DFT results

amorphous InGaZnO4 (cooled at 270 K/ps), Zn atom (bonded to 4 O; 3.42 Å from the defect) at an O vacancy holding one H (charge -1; as H on metal; the missing O was bonded to 1 In, 1 Ga and 2 Zn; nearest metals Ga at 1.9 Å, Zn at 2.1 Å, In at 2.3 Å, Ga at 2.4 Å and Zn at 2.5 Å); r2SCAN (remark: such values missed their lab check; a learned potential made the glass; metals trap two of the electrons, and in HSE06 such forms are almost never as stable as charge +1); C_Q (e²qQ/h) of ⁶⁷Zn: 38.8 MHz; electric-field-gradient (EFG) asymmetry η: 0.56